Calculated properties

compound; system; functional; remark; quadrupole coupling C_Q of ¹⁷O [MHz]
reduced-density amorphous InGaZnO4 (ρ = 4.75 g cm⁻³); "O atom (bonded to 2 In and 2 Zn; 2.88 Å from the defect) at an O vacancy holding two H (charge 0; as two H on metals; the missing O was bonded to 1 In and 3 Zn; nearest metals Zn at 1.9 Å, In at 2.0 Å, Zn at 2.1 Å, Zn at 2.9 Å and Zn at 3.1 Å)"; LAK on r²SCAN geometries; "such values missed their lab check; a learned potential made the glass"; -2.89